DFT results

HSE06 ΔSCF on r²SCAN+rVV10 geometries gives an In atom (bonded to 3 Cl, and to O of the surface) of intact adsorbed InCl3 on hydroxylated α-quartz SiO₂(0001) (9.7 geminal OH/nm²) (coverage 0.70 per nm²) (remark: not checked against measurements) a ΔBE(In 3d5/2) vs. gas-phase InCl₃ (reference In bonded to 3 Cl) of -1.63 eV.

r²SCAN ΔSCF on r²SCAN+rVV10 geometries gives a surface In atom (bonded to 5 O, and to N of the adsorbate; 1.6 Å below the adsorbate-free surface's top heavy atom) beside the adsorbed product of the step O-H* + SiH(NMe2)3 → O-SiH(NMe2)2* + HNMe2 on hydroxylated bixbyite In2O3(111), with 3.4 bridging OH per nm² (coverage 0.56 per nm²) (remark: its lab check passed, but had no case like this; the product may have lower forms) a ΔEB(In 3d5/2) relative to the substrate line of 0.26 eV, an In 3d5/2 initial-state shift vs. the substrate line of 0.27 eV and a final-state component of the In 3d5/2 CLS (referenced to the substrate line) of -0.01 eV.